DFT results

At the HSE06 hybrid DFT level, BaLaVO₄ (#63) shows a largest atomic spin magnetic moment of 1.585 Bohr magnetons.
At the optB88-vdW level, Y₃AuAl₃Ge₂ (#157) shows a density of states within about 0.4 eV of the Fermi energy of 0.448 states/eV per atom.